Calculated properties

Crystal & System & Functional & Remark & Difference in gas-referenced transition-state energy between the covered and clean surfaces (covered − clean) [eV] \\
\hline
formation of 2 H* from surface-bound H$_{2}$ on the (10$\bar{1}$5) facet of Ru with 2.4 Cp rings per nm² already adsorbed & slab cell with a surface area of 1.69 nm² & optB88-vdW//rev-vdW-DF2 & the same calculation in rev-vdW-DF2 missed its lab check on clean surfaces' barriers; the search may have missed a lower arrangement of the layer; the clean surface's cell may differ in width & -0.04 \\